First-principles data

Q: What does r2SCAN give for Co2Ni2TaZr7 in Cmm2?
A: The average nearest-neighbor distance around Zr (CN = 15) is 3.131 angstrom.

Q: What does r2SCAN give for Co2V3Zr in Fmm2?
A: The average nearest-neighbor distance around Zr (CN = 15) is 2.892 angstrom.

Q: What does r2SCAN give for ordered Zr0.75Ti1.25Si in Pm?
A: The average nearest-neighbor distance around Zr (CN = 15) is 3.085 angstrom and the average nearest-neighbor distance around Ti (CN = 15) is 3.072 angstrom.